{"compound": "amorphous multicomponent oxide with In, Ga and Zn cations in a mole ratio of 1:1:2", "system": "Zn atom (bonded to 5 O; 2.60 Å from the defect) at interstitial H (charge -1; as a hydroxyl; nearest metals Zn at 2.5 Å, Ga at 2.5 Å, Zn at 2.6 Å, Ga at 2.7 Å and Zn at 2.8 Å)", "method": "r2SCAN", "remark": "such values missed their lab check; a learned potential made the glass; metals trap two of the electrons, and in HSE06 such forms are almost never as stable as charge +1; includes a lasting rearrangement of the glass; the sign means little, as η is near 1", "⁶⁷Zn C_Q [MHz]": -23.2, "asymmetry η_Q of the quadrupole coupling tensor": 0.95}
{"compound": "amorphous multicomponent oxide with In, Ga and Zn cations in a mole ratio of 2:3:1", "system": "Zn atom (with a share of the trapped electrons; neighbours O at 1.90, 1.96 and 2.08 Å; nearest metal Zn at 2.62 Å; 3.04 Å from the defect) at interstitial H (charge -1; as a hydroxyl; nearest metals Ga at 2.3 Å, In at 2.8 Å, In at 2.8 Å, In at 2.9 Å and Ga at 2.9 Å)", "method": "r2SCAN", "remark": "such values missed their lab check; a learned potential made the glass; metals trap two of the electrons, and in HSE06 such forms are almost never as stable as charge +1; includes a lasting rearrangement of the glass", "⁶⁷Zn C_Q [MHz]": -16.5, "asymmetry η_Q of the quadrupole coupling tensor": 0.72}
{"compound": "amorphous In-Ga-Zn oxide (In:Ga:Zn = 1:3:6)", "system": "Zn atom (bonded to 4 O; 3.69 Å from the defect) at interstitial H (charge -1; as H on metal; nearest metals Zn at 1.7 Å, Ga at 1.7 Å, Zn at 2.5 Å, Zn at 2.9 Å and Zn at 3.1 Å)", "method": "LAK on r²SCAN geometries", "remark": "such values missed their lab check; a learned potential made the glass; usually not the lowest form at this charge", "⁶⁷Zn C_Q [MHz]": -15.8}
{"compound": "amorphous In-Zn-O with In:Zn = 1:2", "system": "Zn atom (bonded to 4 O at 1.96 to 2.00 Å), quenched, defect-free, sample ID 4", "method": "r²SCAN with semicore states", "remark": "such values missed their lab check; a learned potential made the glass", "⁶⁷Zn C_Q [MHz]": 20.5}
{"compound": "amorphous In-Zn-O with In:Zn = 2:1", "system": "Zn atom (bonded to 3 O; to 4 O without the defect; 2.40 Å from the defect) at an O vacancy with one H 2.8 Å away (charge -1; as H on metal; the missing O was bonded to 3 In; the metals nearest to the vacant site are In at 1.4 Å, Zn at 2.0 Å, Zn at 2.4 Å, In at 2.5 Å and Zn at 3.2 Å)", "method": "r2SCAN", "remark": "such values missed their lab check; a learned potential made the glass; the structure isn't a minimum in HSE06; it may ionize in a larger cell; metals trap two of the electrons, and in HSE06 such forms are almost never as stable as charge +1", "⁶⁷Zn C_Q [MHz]": 40.4, "asymmetry η_Q of the quadrupole coupling tensor": 0.70}
{"compound": "amorphous Ga-Zn oxide (Ga:Zn = 1:1)", "system": "Zn atom (neighbours O at 1.95, 1.98, 2.06, 2.10 and 2.44 Å; nearest metal Zn at 2.98 Å; 3.72 Å from the defect) at interstitial H (charge +1; as a hydroxyl; nearest metals Ga at 2.4 Å, Ga at 2.5 Å, Ga at 2.6 Å, Zn at 2.9 Å and Zn at 3.1 Å)", "method": "HSE06 on r²SCAN geometries", "remark": "such values missed their lab check; a learned potential made the glass; includes a lasting rearrangement of the glass", "⁶⁷Zn C_Q [MHz]": 18.6, "asymmetry η_Q of the quadrupole coupling tensor": 0.61}
{"compound": "amorphous In-Zn-O with In:Zn = 1:5", "system": "Zn atom (bonded to 4 O; 3.75 Å from the defect) at interstitial H (charge -1; as a hydroxyl; nearest metals Zn at 2.4 Å, Zn at 2.6 Å, Zn at 2.7 Å, Zn at 2.9 Å and Zn at 3.0 Å)", "method": "HSE06 on r²SCAN geometries", "remark": "such values missed their lab check; a learned potential made the glass; it may ionize in a larger cell; metals trap two of the electrons, and in HSE06 such forms are almost never as stable as charge +1", "⁶⁷Zn C_Q [MHz]": 23.0}
{"compound": "amorphous In-Zn-O with In:Zn = 1:3", "system": "Zn atom (bonded to 4 O; 2.47 Å from the defect) at interstitial H (charge +1; as a hydroxyl; nearest metals Zn at 2.4 Å, Zn at 2.5 Å, Zn at 2.7 Å, In at 2.8 Å and Zn at 3.0 Å)", "method": "HSE06 on r²SCAN geometries", "remark": "such values missed their lab check; a learned potential made the glass", "⁶⁷Zn C_Q [MHz]": 19.0}
{"compound": "amorphous multicomponent oxide with In, Ga and Zn cations in a mole ratio of 5:1:3", "system": "Zn atom (bonded to 5 O; 3.73 Å from the defect) at an O vacancy holding one H (charge -1; as H on metal; the missing O was bonded to 2 In and 2 Zn; nearest metals Zn at 1.7 Å, Zn at 2.0 Å, In at 2.3 Å, In at 2.4 Å and Ga at 3.5 Å)", "method": "r2SCAN", "remark": "such values missed their lab check; a learned potential made the glass; it may ionize in a larger cell; metals trap two of the electrons, and in HSE06 such forms are almost never as stable as charge +1", "⁶⁷Zn C_Q [MHz]": 18.7, "asymmetry η_Q of the quadrupole coupling tensor": 0.65}
{"compound": "amorphous multicomponent oxide with In, Ga and Zn cations in a mole ratio of 1:1:4", "system": "Zn atom (bonded to 4 O at 1.93 to 2.00 Å), quenched, defect-free, sample ID 5", "method": "LAK on r²SCAN geometries", "remark": "such values missed their lab check; a learned potential made the glass; the sign means little, as η is near 1", "⁶⁷Zn C_Q [MHz]": 16.7}
{"compound": "amorphous multicomponent oxide with In, Ga and Zn cations in a mole ratio of 1:3:2", "system": "Zn atom (bonded to 4 O; 2.38 Å from the defect) at interstitial H (charge -1; as a hydroxyl; nearest metals Zn at 2.4 Å, Zn at 2.4 Å, Zn at 2.4 Å, Ga at 2.6 Å and In at 2.7 Å)", "method": "r2SCAN", "remark": "such values missed their lab check; a learned potential made the glass; metals trap two of the electrons, and in HSE06 such forms are almost never as stable as charge +1; includes a lasting rearrangement of the glass", "⁶⁷Zn C_Q [MHz]": -25.1, "asymmetry η_Q of the quadrupole coupling tensor": 0.43}
{"compound": "amorphous multicomponent oxide with In, Ga and Zn cations in a mole ratio of 5:1:6", "system": "Zn atom (bonded to 4 O; 2.24 Å from the defect) at an O vacancy with one H 2.7 Å away (charge -1; as H on metal; the missing O was bonded to 1 In and 3 Zn; the metals nearest to the vacant site are Zn at 1.6 Å, Zn at 1.8 Å, In at 2.0 Å, Zn at 2.2 Å and Zn at 3.1 Å)", "method": "r2SCAN", "remark": "such values missed their lab check; a learned potential made the glass; it may ionize in a larger cell; metals trap two of the electrons, and in HSE06 such forms are almost never as stable as charge +1", "⁶⁷Zn C_Q [MHz]": -28.3, "asymmetry η_Q of the quadrupole coupling tensor": 0.62}
{"compound": "amorphous In-Ga-Zn oxide (In:Ga:Zn = 1:4:1)", "system": "Zn atom (bonded to 5 O at 1.94 to 2.39 Å), defect-free, quenched sample 8", "method": "LAK on r²SCAN geometries", "remark": "such values missed their lab check; a learned potential made the glass", "⁶⁷Zn C_Q [MHz]": -17.9}
{"compound": "amorphous Ga-Zn-O with Ga:Zn = 1:5", "system": "Zn atom (bonded to 4 O; 3.65 Å from the defect) at an O vacancy holding two H (charge 0; as two H on metals; the missing O was bonded to 1 Ga and 3 Zn; nearest metals Ga at 1.8 Å, Zn at 2.0 Å, Zn at 2.7 Å, Zn at 2.8 Å and Zn at 3.1 Å)", "method": "LAK on r²SCAN geometries", "remark": "such values missed their lab check; a learned potential made the glass; the sign means little, as η is near 1", "⁶⁷Zn C_Q [MHz]": 17.2}
{"compound": "amorphous In-Zn-O with In:Zn = 1:1", "system": "Zn atom (bonded to 4 O; 2.47 Å from the defect) at interstitial H (charge +1; as a hydroxyl; nearest metals Zn at 2.5 Å, Zn at 2.5 Å, In at 2.6 Å, Zn at 2.9 Å and Zn at 2.9 Å)", "method": "HSE06 on r²SCAN geometries", "remark": "such values missed their lab check; a learned potential made the glass", "⁶⁷Zn C_Q [MHz]": -27.0}
{"compound": "amorphous Ga-Zn oxide (Ga:Zn = 2:1)", "system": "Zn atom (bonded to 4 O; 3.63 Å from the defect) at an O vacancy (charge 0; the missing O was bonded to 3 Ga; nearest metals Ga at 1.6 Å, Ga at 1.7 Å, Zn at 3.4 Å, Zn at 3.4 Å and Ga at 3.5 Å)", "method": "HSE06 on r²SCAN geometries", "remark": "such values missed their lab check; a learned potential made the glass; includes a lasting rearrangement of the glass", "⁶⁷Zn C_Q [MHz]": 19.2}